First-principles data

## Tc2N in P63/mmc
RPBE results
remark: doubtful: it includes the strain energy of another functional's geometry
energy of formation: -0.14 eV per atom

## rhombohedral manganese cobalt silicide Mn3CoSi4 in R3, #146
WC results
remark: doubtful: it includes the strain energy of another functional's geometry
energy of formation: -0.55 eV per atom